First-principles data

Crystal & Space group & Theory & Index of refraction at 589 nm for light polarized perpendicular to the c-axis & Index of refraction along c at a wavelength of 589 nm \\
\hline
rhombohedral PuErNa$_2$O$_6$ & R$\bar{3}$, no. 148 & r2SCAN shifted to the HSE06 gap & 2.26 & 2.27 \\